Calculated properties

Compound & System & Functional & Remark & Result \\
\hline
amorphous SiO₂ surface with an OH density of 4.1 nm⁻² & reaction O-H* + Ru(tmm)(CO)3 → O-Ru(CO)3(tmm·H)* (Ru(tmm)(CO)3 = tricarbonyl(trimethylenemethane)ruthenium) at a full inhibitor layer of octylphosphonic acid (bound by OctPO3H2 + OH* → PC8H18O3* + H2O; 4.1 per nm²), less one molecule per cell,, A = 1.45 nm², P = 10 Pa & transition-state theory on HSE06-D3(BJ)//r2SCAN+rVV10 & not checked against measurements; an unconfirmed saddle; one patch of a glass that a learned potential made; the product can fall back, so it assumes a further step that takes 1 s; the reference layer relaxed to a lower form; the slab has a lower form; with estimated vibrations & log10 of the net rate per site in s⁻¹, ignoring competing reactions (150 °C) -28.9; log10 of the net rate per site in s⁻¹, ignoring competing reactions (250 °C) -26.2; log10 of the net rate per site in s⁻¹, ignoring competing reactions (350 °C) -24.2 \\
clean (111) surface of copper & reaction Ru(dmpd)2 → Ru(dmpd)* + dmpd* (Ru(dmpd)2 = bis(2,4-dimethylpentadienyl)ruthenium) at a full inhibitor layer of aniline (bound by aniline → C6H6N* + ½ H2; 5.4 per nm²), A = 1.48 nm², P = 10 Pa & transition-state theory on rev-vdW-DF2//r2SCAN+rVV10 & not checked against measurements; a surface atom is drawn up, over an unknown barrier; from a constrained structure, not a true saddle; the final products' energy is unknown; with estimated vibrations & log10 of the net rate per site in s⁻¹, ignoring competing reactions (150 °C) -34.7; log10 of the net rate per site in s⁻¹, ignoring competing reactions (250 °C) -28.2; log10 of the net rate per site in s⁻¹, ignoring competing reactions (350 °C) -23.8 \\
amorphous HfO₂ surface with an OH density of 6.7 nm⁻² & reaction O-H* + HfCl4 → O-HfCl3* + HCl at a full inhibitor layer of benzoic acid (bound by PhCOOH + OH* → C7H5O2* + H2O; 5.0 per nm²), less one molecule per cell,, A = 1.19 nm², P = 10 Pa & transition-state theory on ωB97M-V//r2SCAN+rVV10 & not checked against measurements; a higher saddle may lie on the way; a surface atom is drawn up, over an unknown barrier; an unconfirmed saddle; one patch of a glass that a learned potential made; the inhibitors move aside, over an unknown barrier; with estimated vibrations & log10 of the net rate per site in s⁻¹, ignoring competing reactions (150 °C) -0.3; log10 of the net rate per site in s⁻¹, ignoring competing reactions (250 °C) -0.3; log10 of the net rate per site in s⁻¹, ignoring competing reactions (350 °C) -0.3 \\
(0001) face of ruthenium with atomic oxygen adsorbed in one of every four hcp hollows (2×2 periodicity) & reaction Hf(OtBu)4 → Hf(OtBu)3* + OtBu* (Hf(OtBu)4 = tetrakis(tert-butoxo)hafnium), A = 1.76 nm², P = 10 Pa & transition-state theory on optB88-vdW//r2SCAN+rVV10 & r2SCAN+rVV10 missed its lab check on sticking probabilities; includes a rearrangement of the surface; the product can fall back, so it assumes a further step that takes 1 s; the saddle covers only part of the step; the saddle may be that of another motion & log10 of the net rate per site in s⁻¹, ignoring competing reactions (150 °C) 4.1; log10 of the net rate per site in s⁻¹, ignoring competing reactions (250 °C) 4.0; log10 of the net rate per site in s⁻¹, ignoring competing reactions (350 °C) 3.4; log10 of the net rate per site in s⁻¹, ignoring competing reactions (450 °C) 0.6 \\
W(110)-(2×1)-O (0.5 ML, threefold hollow sites) & reaction MoO2Cl2 → MoOCl2* + O* at a full inhibitor layer of aniline (bound by aniline → C6H6N* + ½ H2; 3.5 per nm²), A = 1.70 nm², P = 10 Pa & transition-state theory on r2SCAN+rVV10 & not checked against measurements; from a constrained structure, not a true saddle; the product can fall back, so it assumes a further step that takes 1 s; the top may be a constrained point on the way into the layer; with estimated vibrations & log10 of the net rate per site in s⁻¹, ignoring competing reactions (250 °C) -9.0; log10 of the net rate per site in s⁻¹, ignoring competing reactions (400 °C) -10.1; log10 of the net rate per site in s⁻¹, ignoring competing reactions (550 °C) -10.8 \\
bare TiN(100) surface & reaction RuO4 → RuO3* + O* at a full inhibitor layer of benzaldehyde (bound by benzaldehyde → benzaldehyde*; 2.2 per nm²), less one molecule per cell,, A = 1.78 nm², P = 10 Pa & transition-state theory on rev-vdW-DF2//r2SCAN+rVV10 & not checked against measurements; from a constrained structure, not a true saddle; its electronic state is in doubt; other bonds change too; with estimated vibrations & log10 of the net rate per site in s⁻¹, ignoring competing reactions (150 °C) 4.3; log10 of the net rate per site in s⁻¹, ignoring competing reactions (250 °C) 4.3; log10 of the net rate per site in s⁻¹, ignoring competing reactions (350 °C) 4.2 \\